Computed values

RPBE ΔSCF on r2SCAN+rVV10 geometries predicts that an N atom (in FN; bonded to F, and to 3 Ru of the surface) of reacted NF3 (split into FN (on Ru) and 2 × F (on Ru)) on Ru(0001), with a quarter layer of O in hcp hollows (2×2) (coverage 0.99 per nm²) (remark: its lab check passed, but had no case like this; other products may be lower) has a BE(N 1s) relative to the Fermi edge with single-line experimental calibration of 399.05 eV.
scalar-relativistic LDA predicts that an isolated neutral Mg–Cu atom pair (lowest electronic state found, classical scattering by the repulsive part of the potential, by centre-of-mass energy) (remark: not checked against measurements) has a momentum-transfer cross section at 100 eV of 2.78 Å², a momentum-transfer cross section at 300 eV of 1.66 Å², a momentum-transfer cross section at 1000 eV of 0.796 Å² and a momentum-transfer cross section at 3000 eV of 0.366 Å².
rev-vdW-DF2 predicts that an adlayer of atomic I on Al/Sc-terminated Al3Sc(111) (1.16 nm² cell) (remark: not checked against measurements) has an adsorbate formation energy averaged over the layer, 0.9 nm⁻², with the chemical potential set by I2(g) of -1.94 eV, an adsorbate formation energy averaged over the layer, 1.7 nm⁻², with the chemical potential set by I2(g) of -1.95 eV, an adsorbate formation energy averaged over the layer, 2.6 nm⁻², with the chemical potential set by I2(g) of -1.93 eV, an adsorbate formation energy averaged over the layer, 3.4 nm⁻², with the chemical potential set by I2(g) of -1.91 eV, an adsorbate formation energy averaged over the layer, 4.3 nm⁻², with the chemical potential set by I2(g) of -1.85 eV and an adsorbate formation energy averaged over the layer, 5.2 nm⁻², with the chemical potential set by I2(g) of -1.80 eV.
DFT-PBEsol gives the (102) symmetric tilt boundary about the [010] axis in rutile-phase SnO2 (remark: from thin grains and few k-points, so it can be tenths of an eV off) a theoretical gap energy Eg of 0.79 eV.
HSE06-D3//r2SCAN+rVV10 gives MeNH2 adsorbed on amorphous HfO2 with 6.7 OH per nm² (coverage 0.84 per nm², intact) (remark: not checked against measurements; one small patch, and a learned potential made the glass) an E_ads (negative for stable adsorption) of -1.25 eV.
RPBE//rev-vdW-DF2 gives splitting of chemisorbed CHOH into adsorbed HCO and a hydrogen adatom on Si-terminated C54-type TiSi2(111) (remark: not checked against measurements) a reaction energy with each species adsorbed separately of -0.67 eV.
HSE06 on r2SCAN geometries predicts that an In atom (neighbours O at 2.12, 2.12, 2.18 and 2.30 Å; nearest metal Zn at 3.00 Å; 2.17 Å from the defect) with the most spin in its sphere at an O vacancy (charge +1; the missing O was bonded to 1 In and 3 Zn; nearest metals In at 2.2 Å, Zn at 2.4 Å, Zn at 2.5 Å, Zn at 2.6 Å and Zn at 3.3 Å) in amorphous In-Zn oxide (In:Zn = 1:2) (remark: a learned potential made the glass; the structure isn't a minimum in HSE06; it may ionize in a larger cell; this form is never the stable one in HSE06) has a l = 0 component of the spin population in the atom's PAW augmentation sphere of 0.140 electrons, a p-orbital spin population in the atom's PAW sphere of 0.079 electrons and a nd↑ − nd↓ in the atom's PAW sphere of 0.005 electrons.
B2GP-PLYP-D3(BJ)//ωB97X-D3(BJ) predicts that the reaction NbOF2(g) + e⁻ → NbF2(g) + O⁻(g) (remark: not checked against measurements) has a thermochemical threshold Eth(0 K) of 6.01 eV.
optB88-vdW//r2SCAN+rVV10 gives the reaction SiPh(OMe)3 → SiPh(OMe)2* + OMe* (SiPh(OMe)3 = trimethoxy(phenyl)silane) on clean (100)-oriented TiN surface (1.16 nm² cell) (remark: r2SCAN+rVV10 missed its lab check on barriers; crowded by its periodic images) an activation barrier relative to the adsorbed state of 1.02 eV and an ETS relative to the separated reactants of -1.25 eV.
RPBE//r2SCAN+rVV10 gives a GaN(10-10) slab with 4.1 HF per nm² adsorbed on its originally bare surface (0.99 nm² cell) a shift of the vacuum level from the unmodified surface, relative to the potential deep in the slab of 1.42 eV.
PBE0-D3(BJ)/SMD//B3LYP-D4 gives acid attack by aqueous H3O⁺ on the silicon nitride model cluster Si(NH2)2F-NHSiH3 with hydrolysis of its Si–N bond (4 further explicit waters, etchant at 1 mol/L, associative path) (remark: this method missed its lab check) a relative Gibbs energy of the post-reaction complex (25 °C, separated reactants as zero) of -102.1 kJ/mol.
ωB97M-V//ωB97X-D3(BJ) gives the gas-phase dissociative ionization e⁻ + Mn(MeCp)(CO)2 → Mn(MeCp)(CO) + CO⁺ + 2 e⁻ (remark: not checked against measurements; a ground state's spin is unsure) a thermochemical threshold Eth(0 K) of 15.20 eV.
r2SCAN+rVV10//rev-vdW-DF2 gives the loss of one H atom from adsorbed CH3CCH to the Al/Ir-terminated IrAl(110) surface, leaving CH3CC* and H* (remark: the same calculation in rev-vdW-DF2 missed its lab check) a forward activation barrier from the adsorbed reactant of 1.60 eV and an ETS − E(gas-phase reactant) of -1.42 eV.
DFT-HSE06 predicts that the O_i–B_Si center in 4H-silicon carbide (space group P6_3mc) (4H polytype, charge 0, spin 1/2, on the hexagonal site of Si, about C1 symmetry, nucleus: Si with 4 C at 1.87 to 1.89 Å, 4.52 Å from the atom with the most spin) (remark: the isotropic part lacks core polarization) has a ²⁹Si a_iso of -10.3 MHz and a ²⁹Si dipolar hyperfine coupling T (A∥ = a_iso + 2T) of -1.58 MHz.
r2SCAN+rVV10 gives the reaction Si-N + H2 → Si-H + H-N of one molecule with one Si-N bond in SiN:H (amorphous, H content 20 at.%, model Si44N62H26) (at one 1.71 Å bond picked as typical, with the attacked Si bonded to 4 N, and the leaving N to 3 Si at angles of 111° and 131° to the bond, in the product) (remark: the glass is a bond-switching model; the attacked bond doesn't fully break) a Bader charge on the attacked Si atom of 2.98 e, a q_Bader(leaving N) of -2.06 e, a net atomic charge of the molecule's attacking H from Bader analysis of -0.68 e and a net Bader charge on the transferring H of 0.46 e.
DFT-r2SCAN predicts that Mg3Au (space group P6_3/mmc) (r2SCAN structure) has an average Fermi velocity of 10.0 ×10⁵ m/s.